{"formula": "gas-phase reaction of HfI4 with (CH3)2NNH2 to form Hf(CH3N(CH3)NH)I3 by proton transfer and HI elimination", "xc": "ωB97X-D3(BJ)", "first reactant's reacting Hf–I bond length [Å]": 2.64, "Mayer bond order of the reacting Hf-I bond in the first reactant": 1.26, "Hirshfeld atomic charge on hafnium in reactant 1 [e]": 0.39, "bond distance d(H–N) (reactant 2, reacting bond) [Å]": 1.01, "Mayer bond order of the reacting H-N bond in the second reactant": 0.99}